With LAK on r2SCAN geometries, we obtain for an O atom (bonded to 2 Ga and 2 Zn at 1.93 to 2.06 Å) in amorphous InGaZnO4 (cooled at 3 K/ps) (defect-free, quenched sample 4) (remark: such values missed their lab check; a learned potential made the glass) a quadrupole coupling C_Q of ¹⁷O of 3.07 MHz. Calculations on dissociative ionization of gaseous ZnCl(OAc) by electron impact to give ZnCl, rearranged OAc⁺ and 2 outgoing electrons with ωB97M-V//ωB97X-D3(BJ) (remark: not checked against measurements) yield a thermochemical threshold energy at 0 K of 12.03 eV. Calculations on the La vacancy on La-terminated C15 Al2La(331) (ideal cut, lowest-energy termination) with PBEsol (remark: not checked against measurements; this ideal face wouldn't be stable in equilibrium) yield an effective formation energy (against the bulk, stoichiometric crystal at 300 °C) of 0.84 eV. With ωB97M-V//PBE0-D3(BJ), we obtain for the gas-phase reaction LaCp2(NHMe) → LaCp2 + NHMe (remark: not checked against measurements) a bond dissociation enthalpy at 298 K of 369.0 kJ/mol, a Gibbs energy of reaction at 298 K and 1 bar of 324 kJ/mol, a Gibbs energy of reaction at 500 K and 1 bar of 291 kJ/mol and a Gibbs energy of reaction at 700 K and 1 bar of 259 kJ/mol. Calculations on B on As's site in zinc-blende GaAs (F-43m) (in its lowest form at each charge) with r2SCAN yield a transition level above valence band (0/-2) of 0.05 eV, a pressure coefficient of the transition level's height above the valence band (0/-2) of 2 meV/GPa and a pressure coefficient of the transition level's depth below the conduction band (0/-2) of 109 meV/GPa. Calculations on one H2 molecule in H-free amorphous silicon oxycarbide with 9 at.% C (Si42C10O64 model) (at the bottleneck of one simulation cell, within a ring of 10 Si, 1 C and 9 O, centered 2.33 Å from the nearest atom of the unperturbed glass, shortest contact H···O 2.20 Å) with r2SCAN+rVV10 (remark: not checked against measurements; the glass is a bond-switching model) yield a barrier to permeation (highest point of the easiest path through the glass, relative to the free gas) of 0.13 eV, a barrier to diffusion (highest point of the easiest path through the glass, relative to the lowest site) of 0.26 eV and a zero-point correction to the barrier to permeation of 0.12 eV. With r2SCAN+rVV10, we obtain for a surface O atom (bonded to 2 Al, and to Mo of the adsorbate; level with the adsorbate-free surface's top heavy atom) beside the adsorbed product of the step O-H* + MoOCl4 → O-MoOCl3* + HCl on hydroxylated α-Al2O3(0001) (15.3 bridging OH/nm²) (surface coverage 0.73 nm⁻²) (remark: the product may have lower forms) a shortest bond length O-Al of 1.88 Å, a longest bond length O-Al of 1.96 Å and a bond length O-Mo (to the adsorbate) of 1.88 Å. Calculations on an interstitial H atom in 4H-carborundum (4H polytype, charge state 0, S = 1/2, approximately C_3v symmetry) with DD-PBE0 on HSE06 geometries (remark: this charge is never the stable one) yield a net spin on all the C atoms of 0.36 electrons, a net spin on all the H atoms of 0.46 electrons and a net spin on all the Si atoms of 0.18 electrons. With ωB97X-D3(BJ), we obtain for gaseous AlF2Cl⁻ (doublet, anion of: chlorodifluoroaluminium) a zero-point energy of 0.155 eV. Calculations on the reaction MoO2Cl2 → MoOCl2* + O* at a full inhibitor layer of acetylacetone (enol) (bound by Hacac → C5H7O2* + ½ H2; 2.7 per nm²) on clean Co(0001) (1.47 nm² surface unit cell) with r2SCAN+rVV10 (remark: the inhibitors move aside, over an unknown barrier) yield a Bader charge of the reacting Mo atom at the transition state of 1.92 e and a Bader charge of the reacting O atom at the transition state of -1.06 e. Calculations on O vacancy with 2 added H atoms near the amorphous HfO2/amorphous In2O3 interface (2.4 angstroms inside the In2O3 (amorphous) from interface 1) with HSE06 (remark: one site in one model; a lower structure may be missing; the passivant doesn't stay bonded at the defect; a nearby site is lower; a lower state of another sort isn't counted; not checked against measurements) yield a binding energy (positive if bound) relative to 2 free H atoms (Fermi level at the VBM of amorphous In2O3) of 9.55 eV, a binding energy (positive if bound) relative to 2 free H atoms (Fermi level at mid-gap of amorphous In2O3) of 7.51 eV and a binding energy (positive if bound) relative to 2 free H atoms (Fermi level at the CBM of amorphous In2O3) of 5.47 eV. With HSE06, we obtain for Al on Si's site next to interstitial Ni in diamond cubic Si (Fd-3m) (charge 0, spin 1/2, about Cs symmetry, nucleus: Si with 4 Si at 2.34 to 2.36 Å, 4.48 Å from the atom with the most spin, mean of 2 alike) (remark: rough, as it's sensitive to the k-mesh; the isotropic part lacks core polarization) an isotropic ²⁹Si hyperfine coupling a of -6.69 MHz and an axial ²⁹Si hyperfine coupling b (A∥ = a + 2b) of -1.83 MHz.